[r2SCAN meta-GGA] Ge (Fd-3m) doped with 1.85 at.% substitutional B (8.1×10²⁰ cm⁻³), periodic array of neutral dopants, at the undoped r2SCAN lattice, conduction band edge taken at L (remark: the same calculation in HSE06 missed its lab check): relative SOC shift of the hole optical mass in the pristine crystal under equivalent rigid-band hole doping = 13 %
[r2SCAN meta-GGA] heavily doped β-Ga₂O₃ (C2/m) in which F occupies 1.67% of the O positions (N_F = 9.5×10²⁰ cm⁻³), periodic array of neutral dopants, site beside 3 Ga (1 of them tetrahedral), at the undoped r2SCAN lattice, site symmetry m (remark: the same calculation in HSE06 missed its lab check; another form is close in energy, and other methods may prefer it): relative SOC correction to m_opt for the undoped host with rigid bands at the same electron concentration n = 0.0 %
[r2SCAN meta-GGA] heavily nitrogen-doped 3C-SiC (F-43m) with 0.926% carbon-site substitution (4.5×10²⁰ cm⁻³), periodic array of neutral dopants, at the undoped r2SCAN lattice (remark: the same calculation in HSE06 missed its lab check): relative SOC correction to m_opt for the undoped host with rigid bands at the same electron concentration n = 0.0 %
[r2SCAN meta-GGA] Al-substituted SiGe (F-43m, 1.56% Al occupancy on the Ge site, 3.7×10²⁰ cm⁻³), ordered alloy, periodic array of neutral dopants, at the undoped r2SCAN lattice (remark: the same calculation in HSE06 missed its lab check): relative SOC shift of the hole optical mass in the pristine crystal under equivalent rigid-band hole doping = 14 %
[r2SCAN meta-GGA] Ga-doped ZnO (P63mc, 1.39% of Zn sites substituted, 5.9×10²⁰ cm⁻³), periodic array of neutral dopants, at the undoped r2SCAN lattice (remark: the same calculation in HSE06 missed its lab check): relative SOC correction to m_opt for the undoped host with rigid bands at the same electron concentration n = 0.0 %
[r²SCAN on r²SCAN+rVV10 geometries] MoTe₂ (2H polytype, P63/mmc) containing 5.4×10²⁰ As atoms per cm³ on 2.08% of its Te lattice sites, bulk layered crystal, periodic array of neutral dopants, at the undoped r2SCAN+rVV10 lattice (remark: the same calculation in HSE06 missed its lab check): relative SOC shift of the hole optical mass in the pristine crystal under equivalent rigid-band hole doping = -1 %
[r2SCAN meta-GGA] C-substituted InAs (F-43m, 1.56% C occupancy on the As site, 2.8×10²⁰ cm⁻³), periodic array of neutral dopants, at the undoped r2SCAN+rVV10 lattice (remark: the same calculation in HSE06 missed its lab check): relative SOC shift of the hole optical mass in the pristine crystal under equivalent rigid-band hole doping = 21 %
[r2SCAN meta-GGA] Be-doped GaN (P63mc, 6.25% of Ga sites substituted, 2.7×10²¹ cm⁻³), periodic array of neutral dopants, at the undoped r2SCAN lattice (remark: the same calculation in HSE06 missed its lab check): relative SOC shift of the hole optical mass in the pristine crystal under equivalent rigid-band hole doping = 0.0 %
[r2SCAN meta-GGA] β-Ga₂O₃:Si (C2/m) with [Si] = 3.2×10²¹ cm⁻³ (8.33% of the Ga sites), periodic array of neutral dopants, site beside 4 O, at the undoped r2SCAN lattice (remark: the same calculation in HSE06 missed its lab check): relative SOC correction to m_opt for the undoped host with rigid bands at the same electron concentration n = 0.0 %
[r²SCAN on r²SCAN+rVV10 geometries] WSe₂ (2H polytype, P63/mmc) containing 3.2×10²⁰ Ta atoms per cm³ on 2% of its W lattice sites, bulk layered crystal, periodic array of neutral dopants, at the undoped r2SCAN+rVV10 lattice (remark: the same calculation in HSE06 missed its lab check): relative SOC shift of the hole optical mass in the pristine crystal under equivalent rigid-band hole doping = -13 %
[r2SCAN meta-GGA] Mo-doped ZnO (P63mc, 2.78% of Zn sites substituted, 1.2×10²¹ cm⁻³), periodic array of neutral dopants, at the undoped r2SCAN lattice, site symmetry 3m (remark: the same calculation in HSE06 missed its lab check): relative SOC correction to m_opt for the undoped host with rigid bands at the same electron concentration n = 0.0 %
[r2SCAN meta-GGA] heavily bismuth-doped 3C-SiC (F-43m) with 1.56% silicon-site substitution (7.6×10²⁰ cm⁻³), periodic array of neutral dopants, at the undoped r2SCAN lattice (remark: the same calculation in HSE06 missed its lab check): relative SOC correction to m_opt for the undoped host with rigid bands at the same electron concentration n = 0.0 %
[r2SCAN meta-GGA] Si (Fd-3m) doped with 1.85 at.% substitutional Ga (9.2×10²⁰ cm⁻³), periodic array of neutral dopants, at the undoped r2SCAN lattice (remark: the same calculation in HSE06 missed its lab check): relative SOC shift of the hole optical mass in the pristine crystal under equivalent rigid-band hole doping = 1 %
[r2SCAN meta-GGA] heavily doped β-Ga₂O₃ (C2/m) in which Ce occupies 2.5% of the Ga positions (N_Ce = 9.5×10²⁰ cm⁻³), periodic array of neutral dopants, site beside 6 O, at the undoped r2SCAN lattice (remark: the same calculation in HSE06 missed its lab check; dopant states pin the Fermi level, so the carrier count is an estimate): relative SOC correction to m_opt for the undoped host with rigid bands at the same electron concentration n = 0.0 %
[r2SCAN meta-GGA] H-doped ZnO (P63mc, 2.08% of O sites substituted, 8.8×10²⁰ cm⁻³), periodic array of neutral dopants, at the undoped r2SCAN lattice, site symmetry 3m (remark: the same calculation in HSE06 missed its lab check; another form is close in energy, and other methods may prefer it): relative SOC correction to m_opt for the undoped host with rigid bands at the same electron concentration n = 0.0 %
[r²SCAN on r²SCAN+rVV10 geometries] hexagonal WS₂ (2H, P63/mmc) with 12.5% Ta occupancy of the W site (2.3×10²¹ Ta atoms/cm³), bulk layered crystal, periodic array of neutral dopants, at the undoped r2SCAN+rVV10 lattice (remark: the same calculation in HSE06 missed its lab check): relative SOC shift of the hole optical mass in the pristine crystal under equivalent rigid-band hole doping = 0.0 %